rhombohedral Ba3GeN3H (R3m) was studied in HSE06, where its formation energy equals -0.37 eV per atom. YCuTe2 (P21/m) was studied in r²SCAN+rVV10, where its formation energy equals -1.04 eV per atom. rhombohedral Pb3SnSe3I2 (R3m) was studied in r²SCAN+rVV10, where its formation energy equals -0.62 eV per atom. Dy2OS2 (Pnma) was studied in r²SCAN, where its formation energy equals -2.97 eV per atom. Within PBEsol, rhombohedral Ni3CdInS2 (R-3m) is found to have a formation energy of -0.44 eV per atom. Within r²SCAN, cubic Li2BeSi (F-43m) is found to have a formation energy of -0.17 eV per atom. trigonal TlLu(SO4)2 (P-3) was studied in r²SCAN+rVV10, where its formation energy equals -2.07 eV per atom. Experiment gives GaP (F-43m) a formation enthalpy of -102.5 kJ/mol (cubic, 298 K). Within r²SCAN, cubic gallium(III) phosphide is found to have a formation energy of -0.53 eV per atom. As measured, SrAl2O4 (SOL-A) has a formation enthalpy of -559.4 kcal/mol (298 K). Within r²SCAN, hexagonal SrAl2O4 (strontium monoaluminate) (P6_3) is found to have a formation energy of -3.32 eV per atom. hexagonal YCo3B2 (P6/mmm) was studied in r²SCAN, where its formation energy equals -0.40 eV per atom. monoclinic Li12ScF15 (C2/m) was studied in r²SCAN, where its formation energy equals -3.31 eV per atom. tetragonal Na2TiNiH6 (P4/mmm) was studied in PBEsol, where its formation energy equals -0.16 eV per atom.